Crystal  Case  Theory  Remark  Result
hydrogen interstitial in a-InGaZnO4  structure 8, 168 atoms per cell  HSE06 hybrid DFT  a learned potential made the glass; the activation energy is too high, to judge by measurements; corrected for the glass's own relaxation  long-range migration barrier from the deepest site (charge +1) 1.43 eV
H_i defect in amorphous In-Zn oxide, cation ratio In:Zn = 5:1  structure 6, 174 atoms per cell  r2SCAN meta-GGA  a learned potential made the glass; the activation energy is too high, to judge by measurements  long-range migration barrier from the deepest site (charge +1) 1.33 eV
H_i defect in amorphous In-Ga oxide, cation ratio In:Ga = 1:2  structure 2, 180 atoms per cell  HISS  a learned potential made the glass; the activation energy is too high, to judge by measurements  long-range migration barrier from the deepest site (charge +1) 1.41 eV
V_O in a-In-Ga-O (In:Ga = 1:5)  structure 3, 180 atoms per cell  HSE06 (relaxed in HSE06)  a learned potential made the glass; not checked against measurements; corrected for the glass's own relaxation  long-range migration barrier from the deepest site (charge +2) 1.85 eV
H interstitial in amorphous In-Ga-Zn-O (In:Ga:Zn = 10:1:1)  structure 2, 177 atoms per cell  HISS  a learned potential made the glass; the activation energy is too high, to judge by measurements  long-range migration barrier from the deepest site (charge +1) 1.93 eV
V_O in a-In-Zn-O (In:Zn = 1:1)  structure 6, 162 atoms per cell  DD-PBE0  a learned potential made the glass; not checked against measurements  long-range migration barrier from the deepest site (charge +2) 1.24 eV
H interstitial in amorphous In-Ga-Zn-O (In:Ga:Zn = 1:4:1)  structure 1, 174 atoms per cell  HSE06 (relaxed in HSE06)  a learned potential made the glass; the activation energy is too high, to judge by measurements  long-range migration barrier from the deepest site (charge +1) 1.35 eV
oxygen vacancy in amorphous indium–gallium–zinc oxide (In:Ga:Zn atomic ratio 1:1:2)  structure 2, 162 atoms per cell  HISS  a learned potential made the glass; not checked against measurements; the highest saddle's energy is only estimated  long-range migration barrier from the deepest site (charge +2) 1.42 eV
interstitial H in amorphous In-Ga-Zn oxide (In:Ga:Zn = 3:1:1)  168-atom sample no. 5  HSE06 hybrid DFT  a learned potential made the glass; the activation energy is too high, to judge by measurements  long-range migration barrier from the deepest site (charge +1) 1.35 eV